Calculated properties

Lu3Sb3TeO12 (P1) / HSE12s (remark: doubtful: it includes the strain energy of another functional's geometry) / alloy formation enthalpy from the R-3 parent compounds Sb6TeO12 and Lu6TeO12: 61.32 meV per atom